Compound, System, Theory, Remark, Result
the reaction Rh(CH3)(PF3)2* → Rh(PF3)2* + CH3* on Rh(111), -, optB88-vdW//rev-vdW-DF2, this method puts whole depositions too far uphill, "energy change of the surface reaction, each species adsorbed on its own 0.03 eV"
Mo(110) with 5.4 Cl per nm² on its terrace, "etch step *MoCl3 + *Cl → MoCl4(g) (the Mo is an adatom, and takes Cl from the terrace), 1.12 nm² cell", rev-vdW-DF2//r2SCAN+rVV10, not checked against measurements, reaction energy to the most stable adsorbed product state found -0.60 eV
amorphous SiO2 surface bearing 4.1 OH groups per nm², "reaction hexyne → C6H10(HO)* (in which the surface's Si-O bond parts, with what it took from the surface in brackets; hexyne = 3-hexyne), 1.45 nm² supercell", rev-vdW-DF2//r2SCAN+rVV10, not checked against measurements; one patch of a glass that a learned potential made; the slab has a lower form, "energy of the adsorbed products relative to the separated reactants, with surface annealing -0.95 eV"
elementary step CH2C(CH)O* + O* → CH2C(C)O* + OH* on Ru(10-11), -, rev-vdW-DF2, not checked against measurements, "energy change of the surface reaction, each species adsorbed on its own 0.10 eV"